First-principles data

When hexagonal V2NSb (P63/mmc) (using the V2NAs cell parameters) is calculated with r2SCAN, the density of electronic states g(E) within roughly 0.2 eV on either side of the Fermi level is 0.992 states/eV per atom.
We ran r²SCAN+rVV10 on hexagonal VSSe (P63mc) and found that its density of electronic states g(E) within roughly 0.2 eV on either side of the Fermi level is 0.472 states/eV per atom, its spin polarization near the Fermi level is 82.11 % and its largest local magnetic moment (spin contribution) is 1.234 μB.
When beta-CoAl (shear strain of +1.2% between the [110] and [001] directions) is calculated with HISS, the density of electronic states g(E) within roughly 0.2 eV on either side of the Fermi level is 0.177 states/eV per atom, the Fermi velocity averaged over the Fermi surface is 3.652 10⁵ m/s, the elastic strain energy is 0.909 meV/atom and the shear component of the stress tensor is 2.227 GPa.
When orthorhombic BiInSb2S6 (Imm2) is calculated with WC (remark: doubtful: it relaxed to a cell whose proportions differ from the given one's by over 8%), the density of electronic states g(E) within roughly 0.2 eV on either side of the Fermi level is 0.404 states/eV per atom.
When hexagonal Ir2Cu3Al3 (P-62m) is calculated with LDA, the density of electronic states g(E) within roughly 0.2 eV on either side of the Fermi level is 0.275 states/eV per atom.
When orthorhombic TiPtZn (Cmcm) (using the HfPtZn cell parameters) is calculated with vdW-DF2, the density of electronic states g(E) within roughly 0.2 eV on either side of the Fermi level is 0.750 states/eV per atom.
We ran r2SCAN on monoclinic Sc4PAsBiSb (P2/m) and found that its density of electronic states g(E) within roughly 0.2 eV on either side of the Fermi level is 0.185 states/eV per atom.
When hexagonal Co3N (P6322) (-2.25% (11-20) biaxial strain) is calculated with AM05, the density of electronic states g(E) within roughly 0.2 eV on either side of the Fermi level is 1.216 states/eV per atom, the spin polarization near the Fermi level is -39.73 % and the largest local magnetic moment (spin contribution) is 0.810 μB.
We ran AM05 on orthorhombic LaPd4Zn (Cmmm) and found that its density of electronic states g(E) within roughly 0.2 eV on either side of the Fermi level is 0.383 states/eV per atom.
When orthorhombic La2TlTe (Cmcm) is calculated with BEEF-vdW, the density of electronic states g(E) within roughly 0.2 eV on either side of the Fermi level is 0.835 states/eV per atom.
When orthorhombic MoAl (Cmcm) is calculated with PBEsol, the density of electronic states g(E) within roughly 0.2 eV on either side of the Fermi level is 0.717 states/eV per atom, the Fermi velocity averaged over the Fermi surface is 3.520 10⁵ m/s, the orientationally averaged unscreened plasma frequency is 4.458 eV and the direction-averaged resistivity scaling figure of merit (ρ0λ) is 10.89 10⁻¹⁶ Ω m².
When rhombohedral Pt3Au2 (R-3m) (shear strain of +4.5% between the [11-20] and [0001] directions) is calculated with BEEF-vdW, the density of electronic states g(E) within roughly 0.2 eV on either side of the Fermi level is 1.057 states/eV per atom, the elastic strain energy is 2.842 meV/atom and the shear component of the stress tensor is 1.204 GPa.
When tetragonal Hf3TiN4 (P4/mmm) is calculated with PBEsol, the density of electronic states g(E) within roughly 0.2 eV on either side of the Fermi level is 0.349 states/eV per atom.
We ran r²SCAN+rVV10 on tetragonal WCo4Al3 (I4/mmm) (using the WRu4Al3 cell parameters) and found that its density of electronic states g(E) within roughly 0.2 eV on either side of the Fermi level is 0.329 states/eV per atom, its spin polarization near the Fermi level is 54.28 % and its largest local magnetic moment (spin contribution) is 1.003 μB.
When orthorhombic La2Co2Al (Immm) is calculated with MS-B86bl, the density of electronic states g(E) within roughly 0.2 eV on either side of the Fermi level is 0.780 states/eV per atom.
We ran PBEsol on rhombohedral Ta2GaC (R3m) and found that its density of electronic states g(E) within roughly 0.2 eV on either side of the Fermi level is 0.345 states/eV per atom, its Fermi velocity averaged over the Fermi surface is 5.443 10⁵ m/s, its Hill shear modulus is 127.9 GPa, its VRH-averaged elastic modulus E is 319.7 GPa, its single-crystal elastic constant C11 is 375.6 GPa and its single-crystal elastic constant C12 is 114.3 GPa.
When 1T-SiTe2 (P-3m1) (+2% uniaxial strain along [11-20], other dimensions held) is calculated with HISS+SOC (remark: doubtful), the density of electronic states g(E) within roughly 0.2 eV on either side of the Fermi level is 0.269 states/eV per atom.
We ran PBEsol on tetragonal YSi2 (under uniaxial strain of -1.5% in the [100] direction) and found that its density of electronic states g(E) within roughly 0.2 eV on either side of the Fermi level is 0.391 states/eV per atom, its elastic strain energy is 0.247 meV/atom and its applied uniaxial stress (σ > 0 for tension) is -0.803 GPa.
When cubic TiPtCu4 (F-43m) is calculated with PBEsol, the density of electronic states g(E) within roughly 0.2 eV on either side of the Fermi level is 0.414 states/eV per atom, the Hill shear modulus is 77.87 GPa, the VRH-averaged elastic modulus E is 206.0 GPa, the single-crystal elastic constant C11 is 303.3 GPa, the single-crystal elastic constant C12 is 138.4 GPa and the single-crystal elastic constant C44 is 74.97 GPa.
We ran AM05 on hexagonal PdSn (P63/mmc) and found that its density of electronic states g(E) within roughly 0.2 eV on either side of the Fermi level is 0.465 states/eV per atom and its Fermi velocity averaged over the Fermi surface is 8.141 10⁵ m/s.
We ran HISS+SOC on trigonal V2Fe (P-3m1) and found that its density of electronic states g(E) within roughly 0.2 eV on either side of the Fermi level is 0.212 states/eV per atom.
We ran r²SCAN+SOC on hexagonal ScPtGa (P-62m) and found that its density of electronic states g(E) within roughly 0.2 eV on either side of the Fermi level is 0.559 states/eV per atom.
When orthorhombic RbAs (Cmcm) (using the CsAs cell parameters) is calculated with HSE06, the density of electronic states g(E) within roughly 0.2 eV on either side of the Fermi level is 0.365 states/eV per atom.
When trigonal Bi3Sb2Se (P-3m1) is calculated with PBEsol, the density of electronic states g(E) within roughly 0.2 eV on either side of the Fermi level is 0.567 states/eV per atom, the Hill shear modulus is 16.90 GPa, the VRH-averaged elastic modulus E is 46.30 GPa, the single-crystal elastic constant C11 is 88.69 GPa, the single-crystal elastic constant C12 is 47.32 GPa and the single-crystal elastic constant C13 is 52.67 GPa.
When YGa (Cmcm) is calculated with LDA, the density of electronic states g(E) within roughly 0.2 eV on either side of the Fermi level is 0.865 states/eV per atom and the Fermi velocity averaged over the Fermi surface is 2.737 10⁵ m/s.
We ran HSE12 on tetragonal TiIr2Au (P4/mmm) (using the TiIr2Cu cell parameters) and found that its density of electronic states g(E) within roughly 0.2 eV on either side of the Fermi level is 0.421 states/eV per atom and its Fermi velocity averaged over the Fermi surface is 5.471 10⁵ m/s.
We ran PBEsol on orthorhombic NaInS (Cmcm) and found that its density of electronic states g(E) within roughly 0.2 eV on either side of the Fermi level is 0.079 states/eV per atom.
When Ta2W2Mo (I4mm) is calculated with r²SCAN+SOC, the density of electronic states g(E) within roughly 0.2 eV on either side of the Fermi level is 0.479 states/eV per atom.
When tetragonal Ta2SiP (P4mm) (using the W2SiP cell parameters) is calculated with r²SCAN+D3(BJ)-ATM, the density of electronic states g(E) within roughly 0.2 eV on either side of the Fermi level is 0.394 states/eV per atom, the Fermi velocity averaged over the Fermi surface is 4.995 10⁵ m/s, the orientationally averaged unscreened plasma frequency is 4.845 eV, the ab-plane unscreened plasma frequency is 5.471 eV, the c-axis Drude plasma frequency is 3.251 eV and the direction-averaged resistivity scaling figure of merit (ρ0λ) is 12.23 10⁻¹⁶ Ω m².
We ran HSE06 on monoclinic Ta2NbCN2 (Pm) (shear strain of +1.5% between the [100] and [010] directions) and found that its density of electronic states g(E) within roughly 0.2 eV on either side of the Fermi level is 0.166 states/eV per atom, its elastic strain energy is 1.350 meV/atom and its shear component of the stress tensor is 2.477 GPa.
We ran r²SCAN+SOC on cubic TiAl (Fd-3m) and found that its density of electronic states g(E) within roughly 0.2 eV on either side of the Fermi level is 0.890 states/eV per atom, its largest local magnetic moment (spin contribution) is 1.082 μB and its max. abs. orbital moment on a single atom is 0.010 μB.
When TaWNb2C4 (Pmm2) (on the lattice of TaWMo2C4) is calculated with r²SCAN-L, the density of electronic states g(E) within roughly 0.2 eV on either side of the Fermi level is 0.622 states/eV per atom.